DFT results

Formula, Space group, Case, Functional, Remark, Result
Sc3Pd2PtSn3, "P-6, No. 174", -, PET-OMAD-S (machine-learned potential), -, atomic volume 19 Å^3/atom
MgSc2MoO6, "R3, No. 146", "neutral Mg_{Sc} (site 1 of 2), 40-atom cell", HSE06, -, theoretical largest energy gap near the Fermi level 2.325 eV; theoretical gap between the highest occupied and lowest unoccupied levels 0.000 eV; M_tot per cell 7 Bohr magnetons; maximum site-projected spin moment 1.244 Bohr magnetons
AgAlO2, P63/mmc, "Pt substituting for Al, 12.5% Pt", TASK, "doubtful: the moment doesn't fit the electron count, so bands are partly filled on this k-mesh", M_tot per cell 0.580 Bohr magnetons; maximum site-projected spin moment 0.299 Bohr magnetons
SrTiNiAs2, I-4m2, "(100) surface, 7.9 Å film", SevenNet-0 (machine-learned potential), -, γ_surf 0.7 J m⁻²
Y2ScAlO6(010) slab, "P21/c, No. 14", 5.5 Å film, PBEsol, -, E_vac − E_CBM 2.6 eV
WFe2Al(110) slab, "P4/mmm, No. 123", 12.1 Å film, EAM (force field), -, γ_surf 2.0 J m⁻²
SrIn5(10-10) slab, "P6/mmm, No. 191", 9.0 Å film, r2SCAN+rVV10, -, γ_surf 0.7 J m⁻²
LaPt5Sb, "P-1, No. 2", "neutral V_{Pt} (11-fold site), 42-atom cell", optPBE-vdW, -, DOS near E_F (about ±0.4 eV) 0.541 states/eV per atom
NpSe3, "P21/m, No. 11", "ultrathin sheet, 1 layer", HSEsol, -, magnetic moment 0.8 μB per atom
Rh5Ni4, "I4/mmm, No. 139", -, PET-OMat-S (machine-learned potential), without LO-TO splitting, highest optical phonon frequency at Γ 234 cm-1
MgNbCo2(110) slab, "Fm-3m, No. 225", 8.4 Å film, r2SCAN+rVV10, -, DOS near E_F (about ±0.2 eV) 0.621 states/eV per atom; spin polarization around the Fermi energy 3.29 %; maximum site-projected spin moment 1.337 Bohr magnetons
Y2PTe, P63/mmc, "Dy substituting for Y, 1 in 16", PBEsol, -, lattice parameter along the a axis 4.054 Å; c-axis length 14.04 Å; ⟨d⟩ from the doped site to its 6 NNs 2.940 Å; relative change in volume per atom 0.166 %
B2 NiAl, Pm-3m, "Sc substituting for Ni, 1 in 16", PBEsol, -, energy of substitution 2.3 eV
C14 Laves phase GdOs2(10-10) slab, -, 9.1 Å film, PBEsol, -, magnetic moment 2.3 μB per atom
Ca2PbBr6, "C2/m, No. 12", -, r2SCAN+rVV10+SOC, doubtful, hole effective mass m_h* harmonically averaged over directions 1.746 m₀
Ti5Co3, P4/mmm, "Ta substituting for Ti (site 1 of 3), 1 in 20", r2SCAN, -, DOS near E_F (about ±0.4 eV) 0.781 states/eV per atom; spin polarization around the Fermi energy 21.95 %; M_tot per cell 8.507 Bohr magnetons; maximum site-projected spin moment 1.350 Bohr magnetons
Ti3MoAl2, "P-3m1, No. 164", -, PBEsol, without LO-TO splitting, highest optical phonon frequency at Γ 375 cm-1
Hf2Nb2CN3(110) slab, "P2/m, No. 10", 8.0 Å film, HSE06, -, DOS near E_F (about ±0.2 eV) 0.273 states/eV per atom
Pb2CdSe3(10-10) slab, "P-3m1, No. 164", 7.3 Å film, PBEsol, -, ionization potential (IP) 4.9 eV
NbRh2Pt, P4/mmm, "Ti substituting for Nb, 1 in 8", PBEsol, -, DOS near E_F (about ±0.4 eV) 0.573 states/eV per atom
Co2Ti3Ge4, "C2/m, No. 12", -, HSE06, -, theoretical energy band gap 0.0 eV
Al2SnO5, "Cmcm, No. 63", "Sb_{Sn}, 1 in 6", r2SCAN, -, lattice parameter along the a axis 3.644 Å; b lattice parameter 9.571 Å; c-axis length 10.11 Å; ⟨d⟩ from the doped site to its 6 NNs 2.119 Å; relative change in volume per atom 0.697 %
Ta4Mo, -, "(100)-oriented film, about 11 Å thick ({210} on the underlying cubic axes)", WC, -, E_vac − E_F 3.6 eV
ScHfZr2, "P4/mmm, No. 123", "neutral Zr_{Hf}, 32-atom cell, from the pure elements", vdW-DF-cx, doubtful: it includes the strain energy of another functional's geometry, energy of formation -0.1 eV